First-principles data

| compound | case | theory | mean lattice thermal conductivity at 300 K [W/(m K)] | lattice thermal conductivity across the c axis at 300 K [W/(m K)] | lattice thermal conductivity along the c axis at 300 K [W/(m K)] | mean lattice thermal conductivity at 300 K with a single isotope of each element [W/(m K)] | expt. |
|---|---|---|---|---|---|---|---|
| wulfenite (PbMoO4) | under 3 GPa pressure | PET-OMAD-S (machine-learned potential) | 1.924 | 2.012 | 1.750 | 1.931 | PbMoO4 (I41/a) at ambient pressure: thermal conductivity 1.5 W/(m K) (same along a and c), thermal conductivity 1.5 W/(m K) (along c); PbMoO4 (scheelite, I41/a) at ambient pressure: thermal conductivity 1.5 W/(m K) (single crystal, 298 K) |